First-principles data

Task: estimate the PET-OMat-S (machine-learned potential) result for Co at the Pd position in Sc2Pd intermetallic [Fd-3m, cubic] (1 out of 8).
Answer: energy of substitution 1.24 eV

Task: estimate the PET-MAD-S 1.6 (machine-learned potential) result for substitutional Zr (12-fold site) in Cr [Pm-3n, cubic] (1 out of 32).
Answer: energy of substitution 1.77 eV

Task: estimate the r²SCAN result for Cu substituting for Cd in CdZn4O5 [I-4m2] (1 in 5) (remark: doubtful: the run may have ended in a false, metastable or unconverged electronic or spin state).
Answer: energy of substitution 1.61 eV

Task: estimate the optB88-vdW result for V substituting for W in WMoSe2Te2 [P-3m1] (1 in 6) (remark: doubtful: it includes the strain energy of another functional's geometry).
Answer: energy of substitution -0.51 eV

Task: estimate the r²SCAN result for In substituting for Zn (site 5 of 5) in Mg2Zn5S6Se [R3m] (1 in 15).
Answer: energy of substitution 1.78 eV

Task: estimate the r2SCAN+rVV10+SOC result for Cd at the Ti position (next to 10 Pd and 4 Ti) in Ti3Pd5 intermetallic [P4/mmm, tetragonal] (1 out of 12) (remark: doubtful: it includes the strain energy of another functional's geometry).
Answer: energy of substitution 1.36 eV

Task: estimate the HSE result for Ge at the In position (site 3 of 3) in La3In5 intermetallic [Cmcm, orthorhombic] (1 out of 20).
Answer: energy of substitution -0.37 eV

Q: What does rSCAN give for Al at the In position (next to 3 As and 1 P) in ordered In0.4Ga0.6P0.2As0.8 [Cm, monoclinic] (1 out of 6) (remark: doubtful: it includes the strain energy of another functional's geometry)?
A: The energy of substitution is -0.62 eV.

Task: estimate the r2SCAN+SOC result for Sn at the In position (site 7 of 8) in ordered InP0.5As0.375Sb0.125 [Cm, monoclinic] (1 out of 16) (remark: doubtful: it includes the strain energy of another functional's geometry).
Answer: energy of substitution 1.20 eV

Q: What does GGA-PBEsol give for Au at the Cu position in Sr3Ni4Cu4 intermetallic [I-42m, tetragonal] (1 out of 12)?
A: The energy of substitution is -0.94 eV.

Task: estimate the GGA-PBEsol result for Cl at the Br position in InBa3Se4Br [Fmmm, orthorhombic] (1 out of 4).
Answer: energy of substitution -0.34 eV

Task: estimate the rVV10 result for Te substituting for P (site 2 of 5) in SbP5 [Cm] (1 in 30) (remark: doubtful).
Answer: energy of substitution 0.81 eV

Task: estimate the r²SCAN result for Au at the Cu position (site 1 of 4) in ζ-Sn3Cu10 [P63/m, hexagonal] (1 out of 20).
Answer: energy of substitution -0.10 eV

Task: estimate the GGA-PBEsol result for Ba at the La position in La3Pd4 intermetallic [R-3, rhombohedral] (1 out of 12).
Answer: energy of substitution 0.87 eV

Q: What does r²SCAN give for Zn at the In position (next to 3 As and 1 P) in ordered In0.4Ga0.6P0.4As0.6 [Cm, monoclinic] (1 out of 6)?
A: The energy of substitution is 0.24 eV.

Q: What does r²SCAN give for Ni substituting for Zn in chalcopyrite ZnSiAs2 [I-42d] (1 in 8)?
A: The energy of substitution is 1.13 eV.

Q: What does HSE give for S at the N position (next to 2 Hf and 4 Y) in yttrium hafnium nitride (Y4HfN5) [I4/m, tetragonal] (1 out of 15)?
A: The energy of substitution is 0.81 eV.

Q: What does PET-OMat-S (machine-learned potential) give for Si substituting for Ga (next to 2 Ga, 3 Hf and 4 Zr) in HfZrGa2 [Cc] (1 in 16)?
A: The energy of substitution is -0.75 eV.

Q: What does MACE-MPA-0 (machine-learned potential) give for Lu substituting for La in LaY3O6 [R3] (1 in 4)?
A: The energy of substitution is -0.46 eV.

Q: What does LDA give for Al at the Si position (site 3 of 3) in ordered Si0.5Ge0.1Sn0.4 [I-4m2, tetragonal] (1 out of 15) (remark: doubtful: it includes the strain energy of another functional's geometry)?
A: The energy of substitution is 0.19 eV.

Task: estimate the r2SCAN+SOC result for S at the C position (site 1 of 2) in Si6C [R3m, rhombohedral] (1 out of 8) (remark: doubtful: it includes the strain energy of another functional's geometry).
Answer: energy of substitution -2.52 eV

Task: estimate the LDA result for W substituting for V in 1T-VS2 [P-3m1] (1 in 9) (remark: doubtful: it includes the strain energy of another functional's geometry).
Answer: energy of substitution 0.70 eV

Q: What does r²SCAN give for Mn at the Rh position in Ir3Rh2 intermetallic [I4/mmm, tetragonal] (1 out of 10)?
A: The energy of substitution is -0.82 eV.

Task: estimate the HSE result for Sn at the As position in Rh6SrGeAs3 [P-6m2, hexagonal] (1 out of 9).
Answer: energy of substitution 0.58 eV

Q: What does r2SCAN+SOC give for K at the Na position in sodium hafnium nitride (NaHf2N3) [P-3m1, trigonal] (1 out of 4)?
A: The energy of substitution is 0.79 eV.

Task: estimate the r2SCAN+D3(BJ)+SOC result for Te substituting for As (site 2 of 5) in In2Ga2BAs5 [Cm] (1 in 15) (remark: doubtful: it includes the strain energy of another functional's geometry).
Answer: energy of substitution 1.06 eV

Task: estimate the r2SCAN+rVV10 result for Zn at the In position (site 2 of 2) in ε-InSe (1 out of 16) (remark: doubtful).
Answer: energy of substitution 0.69 eV

Task: estimate the r²SCAN result for Si at the P position (next to 3 Nb and 3 Ta) in Nb4Ta2As3P3 [C2, monoclinic] (1 out of 9).
Answer: energy of substitution 1.60 eV

Q: What does mBEEF give for W at the Cr position in barite-type CrBaO4 (1 out of 8) (remark: doubtful: it includes the strain energy of another functional's geometry)?
A: The energy of substitution is -1.88 eV.

Q: What does SOGGA give for Si at the N position (site 6 of 8) in yttrium scandium nitride (YScN2) [Pmm2, orthorhombic] (1 out of 16)?
A: The energy of substitution is 6.48 eV.

Q: What does HSE give for Sr substituting for Y in LaYAgZn [P4mm] (1 in 8)?
A: The energy of substitution is 0.64 eV.

Q: What does HSE give for Os at the Ru position in MgRuIn2 intermetallic [Cmcm, orthorhombic] (1 out of 6)?
A: The energy of substitution is 0.92 eV.